Simulation summary

Compound	Symmetry	System	Functional	Remark	Result
trigonal divanadium nitride	P-31m	Cd substituting for vanadium, chemical potentials bounded by the elemental phases or spontaneous vacancy formation, competing compounds not considered	optB86b-vdW on r2SCAN geometries	not checked against measurements	solution energy (V-rich, Cd from bulk Cd) 4.31 eV; solution energy (N-rich, Cd from bulk Cd) 2.66 eV
Mg_i in amorphous ZrSiO4	-	charge q = +2, EF − E_VBM = Eg/2, mean of the per-cell minimum-energy sites	r2SCAN	not checked against measurements; a learned potential made the glass	solution energy (against bulk Mg) -3.71 eV; solution energy (against a free Mg atom) -5.42 eV
amorphous SiO2 with one OH group to six Si, containing one interstitial Ir atom	-	charge q = +1, EF − E_VBM = Eg/2, mean of the per-cell minimum-energy sites	PBEsol on r2SCAN geometries	not checked against measurements; the glass is a bond-switching model; the glass settled further in some cells	solution energy (against bulk Ir) 5.08 eV; solution energy (against a free Ir atom) -3.29 eV
hexagonal Ta5N6 (tantalum nitride)	P6_3/mcm	Pd substituting for Ta, energetically preferred site among the inequivalent ones	optB86b-vdW on r2SCAN geometries	not checked against measurements	solution energy (against bulk Pd and bulk Ta) 3.56 eV